{"compound": "ZrC", "space_group": "Fm-3m", "system": "dissolved Pd, rich limits set by the pure elements or spontaneous vacancies, ignoring other compounds", "method": "optB86b-vdW on r²SCAN geometries", "remark": "the same calculation in r2SCAN missed its lab check; this route is in doubt", "Q (V_Zr mechanism, equilibrium, Zr-rich, from the most stable site) [eV]": 11.83, "activation energy for Zr-vacancy-mediated diffusion at equilibrium under C-rich conditions, referenced to the most stable site [eV]": 8.35}